Simulation summary

zinc-blende Si0.5Ge0.5 (No. 216), O–vacancy complex (O_i–V_Si), ordered alloy, total magnetic moment 0 μB for q = 0 and 1 μB for q = -1 by r²SCAN (remark: the same atoms are lower as another defect; such values missed their lab check) → relaxation energy (charge 0, from the geometry of charge -1) 0.08 eV, Huang Rhys factor (charge 0, from the geometry of charge -1) 5.7, effective phonon energy (charge 0, along the 0/-1 configuration coordinate) 14 meV, relaxation energy (charge -1, from the geometry of charge 0) 0.09 eV, Huang Rhys factor (charge -1, from the geometry of charge 0) 6.3, effective phonon energy (charge -1, along the 0/-1 configuration coordinate) 14 meV
4H-CSi, Mg–C complex (Mg_Si–C_Si), Si(k) and Si(k) sites, total magnetization 1 μ_B (q = -1) and 0 μ_B (q = -2) by HISS (remark: such values missed their lab check) → relaxation energy (charge -1, from the geometry of charge -2) 0.49 eV, Huang Rhys factor (charge -1, from the geometry of charge -2) 6.7, effective phonon energy (charge -1, along the -1/-2 configuration coordinate) 68 meV, relaxation energy (charge -2, from the geometry of charge -1) 0.53 eV, Huang Rhys factor (charge -2, from the geometry of charge -1) 6.6, effective phonon energy (charge -2, along the -1/-2 configuration coordinate) 74 meV
quartz (O2Si) (No. 154), C–As complex (C_O–As_Si), spin magnetic moments of 0 and 1 μB in charge states -1 and -2, respectively, metastable in charge state -1 by HISS (remark: it has rearranged away from the named sites; one charge is never the lowest (negative U); the pair isn't bound at some charges; such values missed their lab check) → relaxation energy (charge -1, from the geometry of charge -2) 2.53 eV, Huang Rhys factor (charge -1, from the geometry of charge -2) 85, effective phonon energy (charge -1, along the -1/-2 configuration coordinate) 27 meV, effective phonon energy (charge -2, along the -1/-2 configuration coordinate) 30 meV, emission width at 0 K (hole capture at charge -2) 0.65 eV
AsGa, substitutional Pd impurity at the Ga site (Pd_Ga), spin state with total moment 3 μB for defect charge 0 and 2 μB for defect charge -1 by HSE06 (remark: the spin is unsure; such values missed their lab check) → relaxation energy (charge 0, from the geometry of charge -1) 0.16 eV, Huang Rhys factor (charge 0, from the geometry of charge -1) 14, effective phonon energy (charge 0, along the 0/-1 configuration coordinate) 11 meV, relaxation energy (charge -1, from the geometry of charge 0) 0.15 eV, Huang Rhys factor (charge -1, from the geometry of charge 0) 13, effective phonon energy (charge -1, along the 0/-1 configuration coordinate) 11 meV
α-SnO (P4/nmm), vacancy of O, net spin 0 μB at charge +2 and 1 μB at charge +1 by HSE06 (remark: one charge is never the lowest (negative U); such values missed their lab check) → relaxation energy (charge +2, from the geometry of charge +1) 0.63 eV, Huang Rhys factor (charge +2, from the geometry of charge +1) 32, effective phonon energy (charge +2, along the +2/+1 configuration coordinate) 16 meV, effective phonon energy (charge +1, along the +2/+1 configuration coordinate) 16 meV
monoclinic HfO2 (P21/c), Ca on Hf's site next to interstitial H, net spin 1 μB at charge 0 and 0 μB at charge -1 by HSE06 (remark: one charge is never the lowest (negative U); from an extrapolated curve; such values missed their lab check) → relaxation energy (charge 0, from the geometry of charge -1) 1.24 eV, Huang Rhys factor (charge 0, from the geometry of charge -1) 38
HfZrO4 (Pc), N on O's site, on the O site with 2 Hf + 2 Zr neighbours at a mean 2.19 Å, net spin 1 μB at charge +4 and 0 μB at charge +3 by HSE06 (remark: it has rearranged away from the named sites; one charge is never the lowest (negative U); such values missed their lab check) → relaxation energy (charge +4, from the geometry of charge +3) 1.36 eV, Huang Rhys factor (charge +4, from the geometry of charge +3) 38, effective phonon energy (charge +4, along the +4/+3 configuration coordinate) 31 meV, relaxation energy (charge +3, from the geometry of charge +4) 1.48 eV, Huang Rhys factor (charge +3, from the geometry of charge +4) 39, effective phonon energy (charge +3, along the +4/+3 configuration coordinate) 34 meV
GaN, S–F complex (S_N–F_N), spin magnetic moments of 0 and 1 μB in charge states +3 and +2, respectively, metastable in charge state +3 by HSE06 (remark: one charge is never the lowest (negative U); the pair isn't bound at some charges; such values missed their lab check) → relaxation energy (charge +3, from the geometry of charge +2) 1.46 eV